Simulation summary

DFT-r2SCAN gives Ti2TaAu2N2 (space group P63/mmc) a maximum local moment m_max of 0.54 μB, a saturation magnetic polarisation Js of 0.00 T, a Fermi-level spin polarization magnitude of 0.00 % and an energy by which FM order is favored over the best competing order of -28 meV per magnetic atom.
DFT-r2SCAN predicts that CsZr2N3 (space group P-3m1) has a ΔEf of -1.43 eV per atom.
DFT-HSE06 predicts that Ac2AlTiO5N (space group I4mm) has a calculated VBM–CBM gap of 3.95 eV.
DFT-r2SCAN gives Pt2GaO6 (space group P42/mnm) a maximum local moment m_max of 0.13 μB, a saturation magnetic polarisation Js of 0.10 T, a Fermi-level spin polarization magnitude of 13 % and an energy by which FM order is favored over the best competing order of 5 meV per magnetic atom.
a photovoltaic cell's simulation (drift-diffusion, with HSE06's gap and AMSET on r2SCAN's bands) predicts that In12AlP13 (space group R3) (light: sun, lifetime: 1, gap: HSE06, bands: semilocal) has a solar cell efficiency of 19.2 %, an open-circuit voltage under solar illumination of 0.89 V, a short-circuit photocurrent normalised to incident solar power of 267 mA/W and a FF (solar illumination) of 80 %.
DFT-HSE06 predicts that NaAgSc2O4 (space group P63/mmc) has a calculated VBM–CBM gap of 4.21 eV.
DFT-r2SCAN predicts that the (10-11) surface plane of BiGeTaO6 (space group P312) has an E_surf of 0.78 J m⁻².
DFT-HSE06 predicts that Sb5O6Cl3 (space group R-3) has an atomic volume of 52.2 Å³/atom.